{"compound": "Cmcm NiB(111) on R-3m LaCuO2(01-12), fit 2", "method": "r2SCAN+rVV10 with HSE06 band edges", "remark": "this method failed a lab check: a barrier's change between two metals on one substrate", "electron barrier [eV]": 2.94, "hole barrier [eV]": 0.881}
{"compound": "ScF3(110)/cubic CdS(110) heterostructure", "method": "r2SCAN+rVV10 with HSE06 band edges", "valence offset (film less substrate) [eV]": -4.48, "conduction offset (film less substrate) [eV]": 2.21}
{"compound": "InSb(110)/SrGa4O7(001) heterostructure", "method": "r2SCAN+rVV10 with HSE06 band edges", "valence offset (film less substrate) [eV]": 2.81, "conduction offset (film less substrate) [eV]": -1.47}
{"compound": "Cmcm CaPtO3(010) on Pbam Ca2SnO4(010)", "method": "r2SCAN+rVV10 with HSE06 band edges", "valence offset (film less substrate) [eV]": 0.789, "conduction offset (film less substrate) [eV]": -0.577}